Simulation summary

When natisite-type TiLi2GeO5 is calculated with r2SCAN shifted to the HSE06 gap, the onset of direct absorption at 1 per μm is 6.03 eV, the calculated onset above band gap is 0.48 eV, the onset of direct absorption at 10 per μm is 6.50 eV, the direct absorption at 589 nm is 0.00 per μm and the efficiency of an ideal solar cell 0.5 μm thick by direct absorption is 0.0 %.
When Hf3Ba8Sb4O24 in I4/mmm is calculated with r2SCAN shifted to the HSE06 gap, the onset of direct absorption at 1 per μm is 5.67 eV, the calculated onset above band gap is 0.46 eV, the onset of direct absorption at 10 per μm is 6.37 eV, the direct absorption at 589 nm is 0.00 per μm and the efficiency of an ideal solar cell 0.5 μm thick by direct absorption is 0.0 %.
When C12H12Cl2N2O4S in P-1 is calculated with r2SCAN+rVV10 shifted to the HSE06 gap, the onset of direct absorption at 1 per μm is 4.47 eV, the calculated onset above band gap is 0.09 eV, the onset of direct absorption at 10 per μm is 4.51 eV, the direct absorption at 589 nm is 0.00 per μm and the efficiency of an ideal solar cell 0.5 μm thick by direct absorption is 0.0 %.
We ran r2SCAN shifted to the HSE06 gap on La4As2O3S6 in Iba2 and found that its onset of direct absorption at 1 per μm is 3.25 eV, its calculated onset above band gap is 0.53 eV, its onset of direct absorption at 10 per μm is 3.76 eV, its direct absorption at 589 nm is 0.00 per μm and its efficiency of an ideal solar cell 0.5 μm thick by direct absorption is 2.2 %.
When Sm2O2CN2 in P-3m1 is calculated with r2SCAN shifted to the HSE06 gap (remark: 4f levels left out), the onset of direct absorption at 1 per μm is 5.58 eV, the calculated onset above band gap is 0.53 eV, the onset of direct absorption at 10 per μm is 5.97 eV, the direct absorption at 589 nm is 0.00 per μm and the efficiency of an ideal solar cell 0.5 μm thick by direct absorption is 0.0 %.
We ran r2SCAN shifted to the HSE06 gap on Gd2HfO5 in Cmcm and found that its onset of direct absorption at 1 per μm is 5.78 eV, its calculated onset above band gap is 0.35 eV, its onset of direct absorption at 10 per μm is 6.39 eV, its direct absorption at 589 nm is 0.00 per μm and its efficiency of an ideal solar cell 0.5 μm thick by direct absorption is 0.0 %.
We ran r2SCAN+U+rVV10 shifted to the HSE06 gap on PuMnRbCl6 in P-31c and found that its onset of direct absorption at 1 per μm is 5.74 eV, its calculated onset above band gap is 2.14 eV, its onset of direct absorption at 10 per μm is 6.40 eV, its direct absorption at 589 nm is 0.00 per μm and its efficiency of an ideal solar cell 0.5 μm thick by direct absorption is 0.1 %.
When VClF in C2/m is calculated with r2SCAN+U+rVV10 shifted to the HSE06 gap, the onset of direct absorption at 1 per μm is 4.53 eV, the calculated onset above band gap is 0.18 eV, the onset of direct absorption at 10 per μm is 5.70 eV, the direct absorption at 589 nm is 0.00 per μm and the efficiency of an ideal solar cell 0.5 μm thick by direct absorption is 0.0 %.
When BeRbPO4 in Pna2_1 is calculated with r2SCAN shifted to the HSE06 gap, the onset of direct absorption at 1 per μm is 8.39 eV, the calculated onset above band gap is 1.32 eV, the onset of direct absorption at 10 per μm is 9.08 eV, the direct absorption at 589 nm is 0.00 per μm and the efficiency of an ideal solar cell 0.5 μm thick by direct absorption is 0.0 %.
When alpha′-Ca(BH4)2 in I-42d is calculated with r2SCAN shifted to the HSE06 gap, the onset of direct absorption at 1 per μm is 6.92 eV, the calculated onset above band gap is 0.29 eV, the onset of direct absorption at 10 per μm is 7.04 eV, the direct absorption at 589 nm is 0.00 per μm and the efficiency of an ideal solar cell 0.5 μm thick by direct absorption is 0.0 %.
When C14H10N4O6Zn in P-1 is calculated with r2SCAN+rVV10 shifted to the HSE06 gap, the onset of direct absorption at 1 per μm is 4.52 eV, the calculated onset above band gap is 0.48 eV, the onset of direct absorption at 10 per μm is 4.95 eV, the direct absorption at 589 nm is 0.00 per μm and the efficiency of an ideal solar cell 0.5 μm thick by direct absorption is 0.0 %.
When LaSbO2Se in Cmcm is calculated with r2SCAN shifted to the HSE06 gap, the onset of direct absorption at 1 per μm is 3.39 eV, the calculated onset above band gap is 0.28 eV, the onset of direct absorption at 10 per μm is 3.83 eV, the direct absorption at 589 nm is 0.00 per μm and the efficiency of an ideal solar cell 0.5 μm thick by direct absorption is 1.6 %.
We ran r2SCAN+U shifted to the HSE06 gap on Ni2Fr3F7 in I4/mmm and found that its onset of direct absorption at 1 per μm is 6.31 eV, its calculated onset above band gap is 0.41 eV, its onset of direct absorption at 10 per μm is 6.45 eV, its direct absorption at 589 nm is 0.00 per μm and its efficiency of an ideal solar cell 0.5 μm thick by direct absorption is 0.0 %.
We ran r2SCAN shifted to the HSE06 gap on LaYNpO6 in P-31c and found that its onset of direct absorption at 1 per μm is 4.09 eV, its calculated onset above band gap is 0.15 eV, its onset of direct absorption at 10 per μm is 4.99 eV, its direct absorption at 589 nm is 0.00 per μm and its efficiency of an ideal solar cell 0.5 μm thick by direct absorption is 0.0 %.
We ran r2SCAN+rVV10 shifted to the HSE06 gap on C12H12N2O5SZn in P-1 and found that its onset of direct absorption at 1 per μm is 3.42 eV, its calculated onset above band gap is 0.06 eV, its onset of direct absorption at 10 per μm is 4.03 eV, its direct absorption at 589 nm is 0.00 per μm and its efficiency of an ideal solar cell 0.5 μm thick by direct absorption is 1.1 %.
We ran r2SCAN shifted to the HSE06 gap on orthorhombic ErP5O14 (remark: 4f levels left out) and found that its onset of direct absorption at 1 per μm is 8.25 eV, its calculated onset above band gap is 0.58 eV, its onset of direct absorption at 10 per μm is 8.92 eV, its direct absorption at 589 nm is 0.00 per μm and its efficiency of an ideal solar cell 0.5 μm thick by direct absorption is 0.0 %.
We ran r2SCAN+rVV10 shifted to the HSE06 gap on CdI2O6 in P2_12_12_1 and found that its onset of direct absorption at 1 per μm is 4.80 eV, its calculated onset above band gap is 0.14 eV, its onset of direct absorption at 10 per μm is 4.95 eV, its direct absorption at 589 nm is 0.00 per μm and its efficiency of an ideal solar cell 0.5 μm thick by direct absorption is 0.0 %.
When C18H17IO3 in P2_1 is calculated with r2SCAN+rVV10 shifted to the HSE06 gap, the onset of direct absorption at 1 per μm is 4.01 eV, the calculated onset above band gap is 1.28 eV, the onset of direct absorption at 10 per μm is 4.49 eV, the direct absorption at 589 nm is 0.00 per μm and the efficiency of an ideal solar cell 0.5 μm thick by direct absorption is 1.4 %.
We ran r2SCAN shifted to the HSE06 gap on InPO4·H2O in P-1 and found that its onset of direct absorption at 1 per μm is 6.39 eV, its calculated onset above band gap is 0.86 eV, its onset of direct absorption at 10 per μm is 7.18 eV, its direct absorption at 589 nm is 0.00 per μm and its efficiency of an ideal solar cell 0.5 μm thick by direct absorption is 0.0 %.
We ran r2SCAN+rVV10 shifted to the HSE06 gap on C26H28CoN4O12 in P-1 and found that its onset of direct absorption at 1 per μm is 4.37 eV, its calculated onset above band gap is 0.74 eV, its onset of direct absorption at 10 per μm is 5.06 eV, its direct absorption at 589 nm is 0.00 per μm and its efficiency of an ideal solar cell 0.5 μm thick by direct absorption is 0.2 %.
When CoGdTeO6 in P-31c is calculated with r2SCAN+U shifted to the HSE06 gap, the onset of direct absorption at 1 per μm is 4.62 eV, the calculated onset above band gap is 0.03 eV, the onset of direct absorption at 10 per μm is 4.84 eV, the direct absorption at 589 nm is 0.00 per μm and the efficiency of an ideal solar cell 0.5 μm thick by direct absorption is 0.0 %.
We ran r2SCAN shifted to the HSE06 gap on TaAlO4 in C2/m and found that its onset of direct absorption at 1 per μm is 6.11 eV, its calculated onset above band gap is 0.33 eV, its onset of direct absorption at 10 per μm is 6.42 eV, its direct absorption at 589 nm is 0.00 per μm and its efficiency of an ideal solar cell 0.5 μm thick by direct absorption is 0.0 %.
We ran r2SCAN+U shifted to the HSE06 gap on CoAg2CaF6 in P2_1/c and found that its onset of direct absorption at 1 per μm is 4.28 eV, its calculated onset above band gap is 1.12 eV, its onset of direct absorption at 10 per μm is 6.43 eV, its direct absorption at 589 nm is 0.00 per μm and its efficiency of an ideal solar cell 0.5 μm thick by direct absorption is 0.1 %.
When NaPuH2F6 in P2_1/c is calculated with r2SCAN shifted to the HSE06 gap, the onset of direct absorption at 1 per μm is 5.87 eV, the calculated onset above band gap is 2.05 eV, the onset of direct absorption at 10 per μm is 6.79 eV, the direct absorption at 589 nm is 0.00 per μm and the efficiency of an ideal solar cell 0.5 μm thick by direct absorption is 0.0 %.